Computed values

DFT-r2SCAN predicts that an O atom (bonded to 2 In and 1 Ga; 3.06 Å from the defect) at interstitial H (charge -1; as a hydroxyl; nearest metals Ga at 2.5 Å, In at 2.7 Å, Ga at 3.2 Å, In at 3.2 Å and Ga at 3.5 Å) in a-InGaZnO (In:Ga:Zn = 2:2:1) (remark: not checked against measurements; a learned potential made the glass; it may ionize in a larger cell; metals trap two of the electrons, and in HSE06 such forms are almost never as stable as charge +1; includes a lasting rearrangement of the glass; without the cell's charged background, about 0.2 eV higher per unit of positive charge; with the core hole its sign may differ) has an initial-state O 1s binding energy relative to the average for oxygen in the defect-free film of -0.56 eV and an O 1s BE shift (initial state only, same atom, defective minus pristine) of -0.45 eV. DFT-r2SCAN predicts that an O atom (bonded to 3 In and 1 Zn; 3.75 Å from the defect) at interstitial H (charge +1; as a hydroxyl; nearest metals In at 2.5 Å, Ga at 2.6 Å, Ga at 2.7 Å, Zn at 2.7 Å and In at 3.0 Å) in amorphous InGaZnO4 (remark: not checked against measurements; a learned potential made the glass; without the cell's charged background, about 0.2 eV higher per unit of positive charge; with the core hole its sign may differ) has an initial-state O 1s binding energy relative to the average for oxygen in the defect-free film of 0.11 eV and an O 1s BE shift (initial state only, same atom, defective minus pristine) of 0.03 eV.